Computed values

| compound | case | theory | remark | result |
|---|---|---|---|---|
| the aqueous cleavage of the Hf-N bond of Hf(NH2)3-NHHf(NH2)3 (a cluster model of a nitrogen-rich nitride of Hf) by H2O2 (keeping its O-O bond) | 3 further explicit waters, etchant at 1 mol/L, a path on which the metal first binds the new group | ωB97M-V/SMD//B3LYP-D4 | this method missed its lab check; includes the metal's uptake of water; the metal may hold too few waters; forms with a further bridge, which can be much lower, were left out | electronic energy of the reactant complex relative to the separated reactants -450.8 kJ/mol; electronic energy of the first transition state relative to the separated reactants (Hf-O forms) -438.7 kJ/mol; electronic energy of the first intermediate relative to the separated reactants (with the bond whole and a new group other than water on the metal) -522.0 kJ/mol; electronic energy of the second transition state relative to the separated reactants (Hf-O forms) -497.5 kJ/mol; electronic energy of the second intermediate relative to the separated reactants (with the bond whole and a new group other than water on the metal) -600.4 kJ/mol; electronic energy of the third transition state relative to the separated reactants (Hf-N breaks) -549.6 kJ/mol |
| Y-O bond breaking by HF(aq) plus H3O⁺(aq) in Y2O3 modeled as an Y(OH)2(H2O)-OY(OH)2(H2O) cluster | pathway with the new ligand coordinating to the metal first, 3 additional explicit waters, preformed etchant complex at 1 mol/L | ωB97M-V/SMD//B3LYP-D4 | this method missed its lab check; includes the metal's uptake of water; the metal may hold too few waters; forms with a further bridge, which can be much lower, were left out | electronic energy of the reactant complex relative to the separated reactants -286.5 kJ/mol; electronic energy of the first transition state relative to the separated reactants (Y-F forms) -272.2 kJ/mol; electronic energy of the first intermediate relative to the separated reactants (with the bond whole and a new group other than water on the metal) -298.9 kJ/mol; electronic energy of the second transition state relative to the separated reactants (2 H transfers) -257.0 kJ/mol; electronic energy of the second intermediate relative to the separated reactants (with the bond whole and a new group other than water on the metal) -271.0 kJ/mol; electronic energy of the third transition state relative to the separated reactants (Y-O breaks) -259.8 kJ/mol |